DFT results

[r2SCAN shifted to the HSE06 gap] Ca3CuIrO6 (C2/c, no. 15): index of refraction along b at a wavelength of 589 nm = 1.96, refractive index at 589 nm at 45° to the c axis = 2.25, n(589 nm) at 45° from the a axis = 3.06
[r2SCAN+U shifted to the HSE06 gap] ZnNiPuO6 (C2/c, no. 15): refractive index at 589 nm at 18° to the c axis = 2.68, n(589 nm) at 19° from the a axis = 2.98, index of refraction along b at a wavelength of 589 nm = 3.25